Crystal & Space group & System & Method & Remark & Result & expt. \\
\hline
SnSi$_{3}$C$_{4}$ & P$\bar{4}$3m, cubic & uniaxial [111] strain of +1.6%, laterally clamped & DFT (r2SCAN) & - & hole mass (harmonic mean over directions) 0.590 m_e; energy relative to the unstrained cell 4.256 meV/atom; uniaxial stress, positive in tension 7.261 GPa & - \\
Pb$_{2}$LaNbO$_{6}$ & Fm$\bar{3}$m, cubic & - & DFT-PBEsol & - & hole mass (harmonic mean over directions) 0.554 m_e & - \\
SiO$_{2}$ & Fd$\bar{3}$m, cubic & under 3 GPa & DFT-PBEsol & doubtful & hole mass (harmonic mean over directions) 1.524 m_e & - \\
GaAl$_{4}$P$_{5}$ & Imm2, orthorhombic & - & PBEsol+D3 & - & hole mass (harmonic mean over directions) 0.320 m_e & - \\
Ga$_{3}$InAs$_{3}$Sb & Cm, monoclinic & - & DFT (r2SCAN) & - & hole mass (harmonic mean over directions) 0.064 m_e & - \\
Li$_{2}$ZnSnSe$_{4}$ & I$\bar{4}$, tetragonal & biaxially strained by +2% in the (001) plane & GLLB-SC & - & hole mass (harmonic mean over directions) 0.518 m_e & - \\
SnGeO$_{4}$ & Pnc2, orthorhombic & biaxially strained by -1.5% in the (001) plane & DFT (r2SCAN) & doubtful & hole mass (harmonic mean over directions) 2.391 m_e & - \\
ScZnInO$_{4}$ & R3m, rhombohedral & - & r2SCAN+rVV10 & - & hole mass (harmonic mean over directions) 2.027 m_e & - \\
Al4TeSe2S & P3m1 & - & DFT (LDA) & - & hole mass (harmonic mean over directions) 0.303 m_e & - \\
GeSi$_{3}$O$_{8}$ & P3, trigonal & uniaxial [0001] strain of +1.6%, laterally clamped & DFT (LDA) & - & hole mass (harmonic mean over directions) 1.803 m_e & - \\
CdZnSSe & Cm, monoclinic & biaxially strained by -3% in the (010) plane & DFT-PBE & - & hole mass (harmonic mean over directions) 0.309 m_e; energy relative to the unstrained cell 13.04 meV/atom; mean in-plane stress, positive in tension -2.617 GPa & - \\
perovskite BaSnO$_{3}$ & - & uniaxial strain ∥ [001]: -0.5% & DFT-PBEsol & doubtful & hole mass (harmonic mean over directions) 0.968 m_e & - \\
AgLaNCl & R3m & - & DFT-PBE & - & hole mass (harmonic mean over directions) 1.113 m_e & - \\
La$_{3}$Ti$_{2}$N$_{3}$O$_{4}$ & I$\bar{4}$m2, tetragonal & - & DFT (r2SCAN) & - & hole mass (harmonic mean over directions) 0.628 m_e & - \\
SrPbTi$_{2}$O$_{6}$ & P4/mmm, tetragonal & under 12 GPa & DFT-PBE & doubtful & hole mass (harmonic mean over directions) 1.382 m_e & - \\
TiRuTe & F-43m & +4.5% biaxial strain in the (111) plane & rSCAN & - & hole mass (harmonic mean over directions) 0.550 m_e; energy relative to the unstrained cell 51.16 meV/atom; mean in-plane stress, positive in tension 8.985 GPa & - \\
SrCaO$_{2}$ & R$\bar{3}$m, rhombohedral & - & SCAN & - & hole mass (harmonic mean over directions) 0.898 m_e & - \\
GeSiN$_{2}$O & Cm, monoclinic & uniaxial strain ∥ [100]: +1.5% & DFT-PBEsol & doubtful & hole mass (harmonic mean over directions) 2.723 m_e & - \\
MgZn$_{7}$S$_{6}$Se$_{2}$ & P3m1, trigonal & biaxially strained by +1.5% in the (0001) plane & r2SCAN+rVV10 & - & hole mass (harmonic mean over directions) 0.457 m_e & - \\
modified spinel Mg$_{2}$SiO$_{4}$ & - & uniaxial strain ∥ [001]: +1% & DFT-PBEsol & doubtful & hole mass (harmonic mean over directions) 2.304 m_e & - \\
GaInBN$_{3}$ & P3m1, trigonal & - & mBJ & - & hole mass (harmonic mean over directions) 0.577 m_e & - \\
Mg4HfTiO8 & P2221 & - & DFT (r2SCAN) & doubtful & hole mass (harmonic mean over directions) 1.420 m_e & - \\
CaZrO$_{3}$ & P4mm, tetragonal & - & DFT (r2SCAN) & doubtful & hole mass (harmonic mean over directions) 1.587 m_e & - \\
Ta$_{2}$NbSbO$_{10}$ & Pmm2, orthorhombic & - & DFT (r2SCAN) & - & hole mass (harmonic mean over directions) 1.790 m_e & - \\
KLiTa$_{2}$O$_{6}$ & R32, rhombohedral & - & DFT-PBEsol & - & hole mass (harmonic mean over directions) 2.037 m_e & - \\
MgHgS$_{2}$ & R3m, rhombohedral & - & GLLB-SC & - & hole mass (harmonic mean over directions) 0.410 m_e & - \\
B2PN & P-4m2 & - & GFN1-xTB (tight binding) & - & hole mass (harmonic mean over directions) 0.401 m_e; shear modulus (Hill average) 190.8 GPa; Young's modulus (Hill average) 450.6 GPa; elastic constant C11 512.4 GPa; elastic constant C12 48.36 GPa & - \\
MgZnO$_{2}$ & P3m1, trigonal & ε$_{biax}$ = +1% in the (0001) plane, all other strains zero & PW91 & - & hole mass (harmonic mean over directions) 0.871 m_e; energy relative to the unstrained cell 2.350 meV/atom; mean in-plane stress, positive in tension 2.830 GPa & - \\
ZrWO$_{5}$ & I4mm, tetragonal & in the TiWO$_{5}$ lattice & DFT-PBE & doubtful & hole mass (harmonic mean over directions) 1.501 m_e & - \\
HfSiC$_{2}$ & P3m1, trigonal & biaxially strained by -0.5% in the (11$\bar{2}$0) plane & DFT-PBE & doubtful & hole mass (harmonic mean over directions) 0.860 m_e & - \\
hexagonal diamond Si & P63/mmc & -1% biaxial strain in the (10-10) plane & SCC-DFTB (tight binding) & - & hole mass (harmonic mean over directions) 0.221 m_e; energy relative to the unstrained cell 2.744 meV/atom; mean in-plane stress, positive in tension -2.182 GPa & unstrained Si (phase not stated): hole mass 0.16 m_e (lowest hole mass) \\
Ca3NP & Pm-3m & - & DFT-PBE & - & hole mass (harmonic mean over directions) 0.229 m_e & - \\